First-principles data

WPtCu (P$\bar{6}$m2, No. 187) (in the NbPtCu lattice) was studied in r2SCAN, where its average nearest-neighbour interatomic distance equals 2.580 Å and its average nearest-neighbor distance at the 14-coordinate W site equals 2.835 Å.
orthorhombic SrLaNaSSe2 (Cmcm, no. 63) (using the SrLaAgSSe2 cell parameters) was studied in HSE06, where its average nearest-neighbour interatomic distance equals 2.756 Å and its average nearest-neighbor distance at the 4-coordinate Na site equals 2.640 Å.
Sr3BAsO3 (P63/mmc) (on the lattice of Ca3BAsO3) was studied in r2SCAN, where its average nearest-neighbour interatomic distance equals 1.991 Å and its mean first-shell distance at the Sr site equals 2.496 Å.
ZrSn$_{2}$Se$_{6}$ (R$\bar{3}$, No. 148) (in the TiSn$_{2}$Se$_{6}$ lattice) was studied in rVV10, where its average nearest-neighbour interatomic distance equals 2.742 Å and its average nearest-neighbor distance at the 6-coordinate Zr site equals 2.732 Å.